{"compound": "Ru diffusion along the Σ9 (114)[1-10] symmetric tilt grain boundary in bcc Mo", "method": "r²SCAN", "remark": "this method missed its lab check", "segregation energy from its most stable site in bulk Mo (negative if bound) [eV]": -1.17}